Simulation summary

| compound | system | functional | remark | C_Q(¹⁷O) [MHz] | electric-field-gradient (EFG) asymmetry η |
|---|---|---|---|---|---|
| amorphous InGaZnO4 | O atom (bonded to 1 Ga and 2 Zn at 1.83 to 1.92 Å), defect-free, quenched sample 3 | DFT (r2SCAN) | such values missed their lab check; a learned potential made the glass | 5.83 | 0.36 |